{"formula": "BaSi4O9", "sg": "P-6c2", "case": "Mn substituting for Si (6-fold site), 1 in 8", "xc": "r2SCAN meta-GGA", "computed largest energy gap near the Fermi level [eV]": 2.972, "computed gap between the highest occupied and lowest unoccupied levels [eV]": 2.972}